Calculated properties

[HSE06] Cu4Ni4Pd (I4/mmm, #139): density of states within about 0.2 eV of the Fermi level = 0.358 states/eV per atom, spin polarisation near the Fermi level = -34.94 %, largest spin moment on one atom = 0.761 μB